{"compound": "amorphous In-Ga-O with In:Ga = 1:5", "system": "Ga atom (bonded to 4 O and 1 H; to 5 O without the defect; 2.02 Å from the defect) at an O vacancy holding two H (charge +2; as one H on metal and a hydroxyl; the missing O was bonded to 3 Ga; nearest metals Ga at 1.8 Å, Ga at 2.1 Å, Ga at 2.1 Å, Ga at 3.1 Å and Ga at 3.6 Å)", "method": "r2SCAN", "remark": "not checked against measurements; a learned potential made the glass; without the cell's charged background, about 0.2 eV higher per unit of positive charge; with the core hole its sign may differ", "initial-state Ga 1s core-level binding energy shift relative to the Ga average in the defect-free film [eV]": 0.49, "initial-state contribution to the Ga 1s binding energy shift, referenced to the same atom with no defect present [eV]": 0.35}
{"compound": "Ga vacancy with 3 extra H atoms near the Al₂O₃/GaN(0001) interface", "system": "3.4 Å deep in GaN, interface 1, Ga-face (0001) GaN/Al₂O₃", "method": "TASK", "remark": "one site in one model; one charge is only metastable; includes a wider rearrangement of the stack; the same calculation in HSE06 missed its lab check", "(+2/0) charge transition level above the VBM of GaN [eV]": -0.29, "(+1/0) charge transition level above the VBM of GaN [eV]": -0.20}
{"compound": "hydroxylated α-Al₂O₃(0001) (15.3 bridging OH/nm²)", "system": "C atom (in a molecule with no bond to the surface; bonded to 2 H and 2 C; one of 2 alike) of intact adsorbed Ru(EtCp)2, coverage = 0.73/nm2", "method": "HSE06 ΔSCF on r2SCAN+rVV10 geometries", "remark": "not checked against measurements", "core-level C 1s binding-energy shift (relative to C bonded to 2 H and 2 C in gaseous Ru(EtCp)2) [eV]": -0.74}
{"compound": "uncovered (110) face of tungsten", "system": "O atom (in C4O4W; bonded to C, and to 2 W of the surface) of the adsorbed product of the step W(CO)5* → W(CO)4* + CO* (earlier: W(CO)6 dissociates at its bond to CO), coverage = 0.88/nm2", "method": "PBEsol ΔSCF on r2SCAN+rVV10 geometries", "remark": "its lab check passed, but had no case like this; the product may have lower forms", "O 1s BE (vs. EF, one-point calibration to experiment) [eV]": 531.36}
{"compound": "gas-phase ligand exchange between WH₂F₄ and AlH₃ to form WH₃F₃ and AlH₂F", "method": "transition-state theory with Eckart tunneling on CCSD(T)//ωB97X-D3(BJ)", "remark": "not checked against measurements; in ωB97M-V at 300 °C it's limited by collisions, so only an upper bound; part of the path wasn't followed, so the barrier may be higher; overstated, as the saddle lies below the reactants; the pair may be trapped as a complex; its basis overbinds saddles with such heavy atoms, so the barrier is probably too low", "log10 of the high-pressure-limit rate constant (cm³ molecule⁻¹ s⁻¹) at 100 °C": -9.4, "log10 of the high-pressure-limit rate constant (cm³ molecule⁻¹ s⁻¹) at 200 °C": -9.3, "log10 of the high-pressure-limit rate constant (cm³ molecule⁻¹ s⁻¹) at 300 °C": -9.4, "log10 of the high-pressure-limit rate constant (cm³ molecule⁻¹ s⁻¹) at 400 °C": -9.6}
{"compound": "bare Ta(110)", "system": "Ti atom (in C6H18N3Ti; bonded to 3 N, and to Ta of the surface) of the adsorbed product of the step Ti(NMe2)4 → Ti(NMe2)3* + NMe2*, coverage 0.81 per nm²", "method": "RPBE ΔSCF on r2SCAN+rVV10 geometries", "remark": "not checked against measurements; the product may have lower forms; less sure for a transition metal in a compound", "core-level Ti 2p3/2 binding-energy shift (relative to Ti bonded to 4 N in gaseous Ti(NMe2)4, after adding the adsorbate-free surface's work function) [eV]": -1.38}
{"compound": "the transition state of the gas-phase protolysis Rh(CH2CHCH2)(CO)2 + PH3 → Rh(PH2)(CO)2 + CH3CHCH2", "system": "singlet path, step 1 of 2", "method": "ωB97X-D3(BJ)", "H–C distance (bond formed in the reaction) [angstrom]": 2.63, "Mayer bond order for the hydrogen–carbon bond established in the course of the reaction": 0.00}
{"compound": "WC", "space_group": "P-6m2", "system": "N migration by the interstitial mechanism, at rest N takes a site of C and pushes that atom out, in the fastest direction, nearly isotropic, under 1 bar each of NH3 and H2, as if the solution stayed dilute and no compound formed", "method": "RPBE + harmonic transition-state theory on rescaled r2SCAN geometries and vibrations", "remark": "not checked against measurements; a lower path may have been missed", "base-10 logarithm of the permeability in atoms per meter per second at 100 °C": -71.6, "base-10 logarithm of the permeability in atoms per meter per second at 400 °C": -28.9, "base-10 logarithm of the permeability in atoms per meter per second at 800 °C": -8.8}